Simulation summary

ωB97X-D3(BJ) gives gaseous NiF(iPr-amd)⁻ (doublet, anion of: (N,N'-diisopropylacetamidinato)fluoronickel) a Hirshfeld charge of the nickel atom of -0.02 e, a Hirshfeld charge of the fluorine atom of -0.48 e, a Hirshfeld charge on the N,N'-di-iso-propylacetamidinate of -0.51 e, a Hirshfeld ρ_s(Ni) of 0.94, a Hirshfeld ρ_s(F) of 0.03 and a Hirshfeld spin population on the N,N'-diisopropylacetamidinato ligand of 0.04.